First-principles data

Q: What does r²SCAN+rVV10 give for ISbTe (space group P3m1)?
A: The theoretical Kane parameter Ep for the transition across the lowest direct bandgap is 0.81 eV.

Q: What does r²SCAN+rVV10 give for MgSn2Br4Cl2 (space group C2/m)?
A: The theoretical Kane parameter Ep for the transition across the lowest direct bandgap is 0.00 eV.

Task: estimate the r2SCAN result for Li2O4SiTl2 (space group C2) (gap: G0W0, wavelength: 589, thickness: 500).
Answer: theoretical Kane parameter Ep for the transition across the lowest direct bandgap 0.63 eV

Task: estimate the r2SCAN result for F2O2Sn3 (space group P-421c).
Answer: theoretical Kane parameter Ep for the transition across the lowest direct bandgap 0.13 eV

Q: What does r2SCAN give for GeTe (space group Imm2)?
A: The theoretical Kane parameter Ep for the transition across the lowest direct bandgap is 4.04 eV and the theoretical absorption onset relative to the band gap is 0.25 eV.

Task: estimate the r²SCAN+D4 result for Br9PTe (space group Ima2).
Answer: theoretical Kane parameter Ep for the transition across the lowest direct bandgap 0.01 eV

Q: What does r2SCAN give for Cu2MoTe4 (space group I-42m) (gap: HSE06, wavelength: 589, thickness: 500)?
A: The theoretical Kane parameter Ep for the transition across the lowest direct bandgap is 0.00 eV.

Task: estimate the r²SCAN+D4 result for GeAs2S (space group Pmmn).
Answer: theoretical Kane parameter Ep for the transition across the lowest direct bandgap 1.21 eV